Zr3Pt2PdZn3 in P-62m, (10-10) surface, 18.6 Å film | DFT (LDA) | average DOS within approximately ±0.2 eV of the Fermi level 0.686 states/eV per atom
TaAl in I41/amd, (001) surface, 10.7 Å film | r²SCAN+SOC | average DOS within approximately ±0.2 eV of the Fermi level 0.524 states/eV per atom
intermetallic Au<sub>2</sub>Sn<sub>3</sub> in P6<sub>3</sub>/mmc, (0001) surface plane, 6.6 Å thin film | rev-vdW-DF2 (remark: doubtful: it includes the strain energy of another functional's geometry) | surface energy σ 0.64 J/m^2
MnFeCo<sub>3</sub>PtNi<sub>2</sub> in P2/m | DFT (PBEsol) (remark: doubtful: it relaxed to a cell whose proportions differ from the given one's by over 8%) | average DOS within approximately ±0.4 eV of the Fermi level 1.204 states/eV per atom | degree of spin polarisation around E<sub>F</sub> -9.01 % | G<sub>Hill</sub> 99.90 GPa | Young's modulus E in the Hill approximation 255.9 GPa | highest phonon frequency at q = 0 for the cell used in the calculation 286.1 cm⁻¹ | largest local spin magnetic moment μ<sub>spin</sub> 2.931 μB